Within r²SCAN, Co substituting for Si at the Σ5 (310)[001] symmetric tilt grain boundary in fluorite NiSi2 (substituting for Si 2.1 Å from the boundary plane, one solute atom per 0.92 nm²) (remark: not checked against measurements) is found to have an impurity segregation energy with respect to a substitutional lattice site in bulk NiSi₂ (negative if bound) of 0.09 eV.
Within r²SCAN+rVV10, the band of the symmetric Si-C stretch of CH3 bonded to Si (mixed with the Al-O stretch of O bonded to three Al and Si; one mode per cell) at the reacting site after the step SiMe3Cl → SiMe3* + Cl* on clean α-Al₂O₃(0001) surface (1.4 nm² supercell) (remark: not checked against measurements; other bonds also changed, which the equation doesn't show; the product may have lower forms; less sure, as it couples to atoms that were held) is found to have an IR intensity per cell with the field normal to the surface of 4.0 km/mol.
Ga on Si's site next to interstitial Cr in diamond cubic Si [Fd-3m] (charge +1, spin 2, about Cs symmetry) was studied in HSE06, where its combined contribution of all chromium atoms to the net spin magnetisation equals 3.70 electrons, its combined contribution of all gallium atoms to the net spin magnetisation equals -0.03 electrons and its combined contribution of all silicon atoms to the net spin magnetisation equals 0.33 electrons.
Within r²SCAN, an O atom (bonded to 4 Ga at 1.88 to 2.08 Å) in amorphous ternary oxide containing indium and gallium in a mole ratio of 1 to 2 (pristine structure from quench run 3) (remark: such values missed their lab check; a learned potential made the glass) is found to have an oxygen-17 quadrupolar coupling C_Q of -2.98 MHz and an electric field gradient asymmetry parameter of 0.79.
Within transition-state theory with Eckart tunneling on ωB97M-V//ωB97X-D3(BJ), the gas-phase oxidative-addition pathway from IrCl(CO)₃ + CH₃CH₂I to Ir(C₂H₅)ClI(CO)₃ (remark: this method missed its lab check on rates; may be far slower at low pressure; backside and radical paths weren't searched) is found to have a base-10 logarithm of the high-pressure-limit probability of reaction per collision at 100 °C of -26.0, a base-10 logarithm of the high-pressure-limit probability of reaction per collision at 200 °C of -21.7, a base-10 logarithm of the high-pressure-limit probability of reaction per collision at 300 °C of -18.9 and a base-10 logarithm of the high-pressure-limit probability of reaction per collision at 400 °C of -16.9.
GaN:Mg,Ti (8.33 and 8.33 cat%, respectively), layered hexagonal structure with the layers fixed flat (on a wurtzite-phase (0001) template at -2% epitaxial strain, single quasirandom Ga₄₀Mg₄Ti₄N₄₈ supercell) was studied in GGA-PBEsol (remark: not checked against measurements), where its energy relative to the wurtzite film equals 545.4 meV per formula unit.
Within HSE06, the Hᵢ–Hᵢ complex in BN [F-43m] (charge +1, spin 1/2, about C3v symmetry, nucleus: N with 4 B at 1.51 to 1.58 Å, 2.01 Å from the atom with the most spin, mean of 3 alike) (remark: this charge is never the stable one) is found to have a smallest-magnitude principal value of the ¹⁴N hyperfine tensor of 3.05 MHz, a nitrogen-14 hyperfine interaction tensor eigenvalue with the middle absolute value of 3.29 MHz, a largest-magnitude principal value of the ¹⁴N hyperfine tensor of 11.3 MHz and a core contribution to A_iso(¹⁴N) of -1.88 MHz.
Within HSE06 on r²SCAN geometries, Si on Al's site at the Sb core of the 30° Shockley partial in AlSb [F-43m] (Burgers vector 1/6⟨112⟩, line along ⟨110⟩, glide plane (111), core structure: glide set, with its core atoms paired along the line, one defect per 17.5 Å of line) (remark: the same calculation in r2SCAN missed its lab check in Si; the core shifts or is rebuilt, so it depends on the defects' spacing; includes the potential of a charged line, which depends on the cell) is found to have a defect–dislocation interaction energy at EF = Eg/2 above the VBM, attraction counted as positive, charge -1 at the core and +1 in bulk of 0.33 eV, a binding energy to the dislocation in charge state +1 (positive = attractive) of 0.06 eV and a binding energy to the dislocation in charge state -1 (positive = attractive) of 1.53 eV.
An In atom (bonded to 4 O and 1 H; to 4 O without the defect; 2.03 Å from the defect) at an O vacancy holding one H (charge -1; as H on metal; the missing O was bonded to 2 In and 2 Zn; nearest metals In at 1.7 Å, In at 2.1 Å, Zn at 2.3 Å, Zn at 2.3 Å and In at 3.2 Å) in amorphous indium gallium zinc oxide with an atomic ratio of In:Ga:Zn = 4:2:3 was studied in LAK on r²SCAN geometries (remark: such values missed their lab check, which had only other elements; a learned potential made the glass; metals trap two of the electrons, and in HSE06 such forms are almost never as stable as charge +1), where its nuclear quadrupole interaction constant C_Q(¹¹⁵In) equals -338 MHz.
Within DD-r²SCAN, Sn on Si's site next to a vacancy of Si in α-quartz SiO2 [P3221] (net spin 1 μB at charge -1 and 0 μB at charge -2, in a metastable form at charge -2) (remark: the same atoms are lower as another defect; it has rearranged away from the named sites; such values missed their lab check) is found to have a photon energy of vertical emission on electron capture at charge -1, if radiative of 3.15 eV, a vertical photoionisation energy for electron release from charge state -2 of 6.88 eV, an Eem for hole capture at q = -2 (vertical, if radiative) of 3.70 eV and a vertical hole photoionization energy of the defect in charge state -1 of 7.43 eV.
an P-for-Si substitution at a Si dangling bond with three N back-bonds near the interface of Si₃N₄ on polar GaN surfaces (interface 2 between GaN (N face, (000-1)) and amorphous Si₃N₄, 5.1 Å into the Si₃N₄) was studied in TASK (remark: one site in one model; a metastable level in HSE06; the glass itself may hold the carrier; the defect moves or rebonds away from this site; the same calculation in HSE06 missed its lab check), where its (+2/+1) charge transition level above the VBM of GaN equals 0.84 eV.
splitting of chemisorbed AlF₂ into adsorbed AlF and a fluorine adatom on Al-terminated NiAl(100) was studied in optB88-vdW//rev-vdW-DF2 (remark: the same calculation in rev-vdW-DF2 missed its lab check), where its activation energy from the adsorbed reactant equals 0.38 eV.
InGaZnO₄ (R3m) doped with hafnium to 4.9×10²⁰ atoms/cm³ (4% of the zinc sites) (crystal with separate Ga and Zn layers, neutral dopants in a periodic supercell, undoped r2SCAN lattice parameters, without SOC) was studied in r²SCAN (remark: not checked against measurements), where its number of conduction-band electrons per donor equals 2.
grain boundary diffusion of Ti along the Σ3(112)[1-10] symmetric tilt boundary of fcc Al was studied in GGA-PBEsol (remark: the same calculation in r2SCAN missed its lab check), where its relative energy of substitutional Ti, referenced to the most stable Ti state there equals 0.00 eV, its energy of substitutional Ti paired with an Al-site vacancy, relative to the lowest-energy Ti state there equals 0.49 eV and its energy of interstitial or interstitialcy Ti above the most favourable Ti configuration there equals 0.72 eV.
(111) cleavage through a layer of substitutional Fe on Co sites in CoSi₂ (cobalt silicide) [Fm-3m] (C1 fluorite type, Fe density 2.05 nm⁻² (1/4 planar primitive cells), cell kept neutral, split between atomic planes 1.53 Å apart, Si as the outermost layer on each side) was studied in r²SCAN (remark: not checked against measurements), where its change in the work of rigid separation from the pure host value, per iron atom equals -0.19 eV, its maximum traction under rigid separation equals 30.6 GPa and its relative change in peak traction with respect to the pure crystal equals -0.4 %.
Within HSE06 on r²SCAN geometries, a Ga atom (bonded to 4 O; 3.44 Å from the defect) at interstitial H (charge -1; as a hydroxyl; nearest metals Ga at 2.4 Å, Zn at 2.5 Å, Zn at 2.5 Å, Ga at 2.6 Å and Ga at 2.7 Å) in amorphous Ga-Zn oxide (Ga:Zn = 5:1) (remark: such values missed their lab check; a learned potential made the glass; metals trap two of the electrons; includes a lasting rearrangement of the glass) is found to have a ⁷¹Ga QCC (C_Q) of -14.2 MHz.
Within r²SCAN, Hf₀.₅Zr₀.₅O₂:Sr (Pca2₁, 3.12% cation-site substitution, 1.56% of O sites vacant for charge balance) (lattice-matched to the polar phase's (001) plane under +2% biaxial strain, own minimum-energy orientation, cation disorder from a single Zr₁₆Hf₁₅SrO₆₃ SQS) (remark: not checked against measurements) is found to have a shortest lattice parameter of the pseudocubic cell of 5.007 angstrom, an intermediate pseudocubic lattice constant of 5.158 angstrom and a pseudocubic long-axis length of 5.383 angstrom.
An O atom (bonded to 1 In and 2 Ga; 3.40 Å from the defect) at an O vacancy (charge 0; the missing O was bonded to 1 In and 2 Ga; nearest metals Ga at 1.6 Å, In at 1.7 Å, Ga at 2.8 Å, Ga at 3.2 Å and Ga at 3.6 Å) in amorphous In-Ga-Zn oxide (In:Ga:Zn = 2:3:1) was studied in r²SCAN (remark: such values missed their lab check; a learned potential made the glass; includes a lasting rearrangement of the glass), where its oxygen-17 quadrupolar coupling C_Q equals 4.30 MHz and its electric field gradient asymmetry parameter equals 0.54.
gaseous SeCl(OSiMe3) (name: chloro(trimethylsiloxo)selenium) was studied in ωB97X-D3(BJ), where its net atomic charge of selenium in the Hirshfeld scheme equals 0.21 e, its net atomic charge of chlorine in the Hirshfeld scheme equals -0.11 e and its Hirshfeld charge on the trimethylsiloxo ligand equals -0.11 e.
Within rev-vdW-DF2, SiCH3 adsorbed on Si-terminated Mo5Si3(110) is found to have a net adsorbate charge (Bader partitioning of the electron density) of 0.05 e, an adsorption-induced work function change at a coverage of one adsorbate per 1.01 nm² of -0.48 eV and an upper end of the adsorbate's harmonic vibrational spectrum of 3028 1/cm.
acid hydrolysis of the Ge-Ge bond of Ge(OH)₃-GeH₃ with H₃O⁺ in aqueous solution (germanium cluster model) (3 additional explicit H₂O, etchant at 1 mol L⁻¹, alternative pathway (direct, no adduct) rather than the lowest found) was studied in ωB97M-V/C-PCM//B3LYP-D4 (remark: this method missed its lab check; probably too high, as the hydronium must stay beside the bond; ωB97M-V's barriers for Ge and SiGe are far above those from measured etch rates), where its largest free energy barrier at 25 °C measured from the reactants or any preceding minimum equals 223.4 kJ mol⁻¹.
The etch step *Ga + *AsH2 + HBr(g) → *Ga-Br + AsH3(g) (HBr turning AsH2 into AsH3, with its Br going to Ga; once the site has reacted with 2 HBr) on bare In0.5Ga0.5As(110) (1.46 nm² cell) was studied in r²SCAN+rVV10 (remark: its k-points omit Γ, so the gap may be too wide; the alloy is an ordered stand-in), where its E_HOMO − E_vac of the slab before reaction equals -5.84 eV, its slab LUMO energy vs. vacuum before the reaction step equals -4.26 eV and its vacuum-referenced energy of the slab's highest occupied state after reaction and desorption of any volatile product equals -6.06 eV.
Within LC-ωPBE-D3(BJ)/SMD//B3LYP-D4, the cleavage by aqueous HCl of the Sn–N bond in a Sn(OH)₃-NHSn(OH)₃ cluster modeling the oxidized surface of tin nitride (microsolvated by 3 additional H2O, c(preassociated etchant) = 1 mol/L, entering ligand first adds to the metal center) (remark: this method missed its lab check; includes the metal's uptake of water; the metal may hold too few waters; forms with a further bridge, which can be much lower, were left out) is found to have a Gibbs free energy of the intermediate (bond intact, new non-water ligand on the metal) relative to the separated reactants at 25 °C of -145.6 kJ mol⁻¹ and a Gibbs free energy change from the separated reactants to the product complex at 25 °C of -156.1 kJ mol⁻¹.
H interstitial in 3:1:2 (In:Si:Zn) amorphous In-Si-Zn oxide (mean of the samples) was studied in HSE06 (relaxed in HSE06) (remark: a learned potential made the glass; not checked against measurements; the RPA puts such levels lower in energy; some of its traps are shallow in r2SCAN, and may ionise in a larger cell), where its thermodynamic (+1/-1) level measured downwards from the conduction band minimum, with the site optimized separately for each charge state equals -0.42 eV.